Simulation summary

crystal; space group; method; result
NaZn2GaO4 (sodium zinc gallium oxide); Pmn21, No. 31; r²SCAN, averaged at 300 K; avg. m_h* 2.36 m₀
NaOCN; R3m, No. 160; HSE06 hybrid DFT; net magnetic moment μ 0.00 μ_B/atom
Cu3TaTe3Se; R3m, No. 160; r2SCAN meta-GGA; formation enthalpy -0.39 eV/atom
Ca3BiBr3 (calcium bismuth bromide); Pm-3m, No. 221; DD-r²SCANH with spin-orbit coupling; excess of the smallest direct bandgap over the fundamental bandgap at the DD-r2SCANH level 0.00 eV
GaTiO3I; R-3; an independent-particle absorption spectrum (r²SCAN, shifted to G0W0's gap); calculated optical absorption edge minus bandgap 0.17 eV
PbCuScS3 (lead copper scandium sulfide); Cmcm, No. 63; r2SCAN meta-GGA; "crystal density 5.71 g/cm³; signed distance to the hull of all other phases (positive above) -1 meV/atom; crystal binding energy relative to isolated atoms 4.49 eV/atom"
BaSb8 (barium antimonide); P4/mmm, No. 123; r²SCAN+rVV10; "width of the photon-energy range with indefinite permittivity 0.09 eV; C* 2; color coordinate L* 92; colour coordinate a* -1; b* value -2; minimum ħω_p over polarizations 2.69 eV"
KMgBi intermetallic; P4/nmm, No. 129; HSE06 hybrid DFT; average volume per atom 33.7 A^3/atom